1. PdCuSn4 (space group P4/mmm), uniaxial [001] strain of -0.75%: r2SCAN mean lateral strain ε_lat 0.267 %
2. Ba3In4O9 (space group R32): SevenNet-l3i5 (machine-learned potential) stiffness matrix element C44 24.91 GPa, VRH Poisson's ratio 0.325, longitudinal wave speed cL in a polycrystal 4.930 km s⁻¹, polycrystalline transverse sound velocity 2.512 km s⁻¹, Debye temperature (elastic) 331.8 K